First-principles data

Within LAK, V2P (space group #62) (after r2SCAN structural relaxation, unit cell with b < a < c) is found to have a resistivity–mean free path product for transport along a, constant-λ approximation of 10.5 ×10⁻¹⁶ Ω m², a resistivity–mean free path product for transport along b, constant-λ approximation of 13.3 ×10⁻¹⁶ Ω m², a product of bulk resistivity and electron mean free path for current along c, with constant mean free path of 13.9 ×10⁻¹⁶ Ω m² and a ratio λ/⟨σ⟩ of mean free path to direction-averaged conductivity (constant λ) of 12.4 ×10⁻¹⁶ Ω m².

GaNb4S8 (space group #216) (after r2SCAN structural relaxation) was studied in r2SCAN + spin-orbit coupling, where its ρ₀λ product (constant mean free path approximation) equals 44.4 ×10⁻¹⁶ Ω m².

Within r2SCAN meta-GGA, epsilon1-Cu3Ge (cell chosen so that a < b) (remark: not checked against measurements) is found to have a resistivity–mean free path product for transport along a, constant-λ approximation of 8.59 ×10⁻¹⁶ Ω m², a resistivity–mean free path product for transport along b, constant-λ approximation of 9.18 ×10⁻¹⁶ Ω m², a product of bulk resistivity and electron mean free path for current along c, with constant mean free path of 11.1 ×10⁻¹⁶ Ω m² and an orientation-averaged ρ₀λ figure of merit in the constant-mean-free-path approximation of 9.51 ×10⁻¹⁶ Ω m².

YNiGe3 (space group #65) (geometry optimized at the r²SCAN level, axis convention a < c < b) was studied in GGA-PBEsol, where its resistivity–mean free path product for transport along a, constant-λ approximation equals 15.6 ×10⁻¹⁶ Ω m², its resistivity–mean free path product for transport along b, constant-λ approximation equals 50.5 ×10⁻¹⁶ Ω m², its product of bulk resistivity and electron mean free path for current along c, with constant mean free path equals 16.3 ×10⁻¹⁶ Ω m² and its ratio λ/⟨σ⟩ of mean free path to direction-averaged conductivity (constant λ) equals 20.6 ×10⁻¹⁶ Ω m².